First-principles data

Crystal; Symmetry; Case; Functional; Volume per atom [Å³/atom]
rhombohedral Ge17Te2; R-3m, no. 166; -; r²SCAN+rVV10; 24
orthorhombic Si2Te; Cmcm, no. 63; -; r²SCAN+D4; 26
tetragonal PbCd7Be8Te16; P-4, no. 81; -; r²SCAN+rVV10; 28
orthorhombic Ta8AsS; Pmma, no. 51; spin polarization neglected; DFT (r2SCAN); 18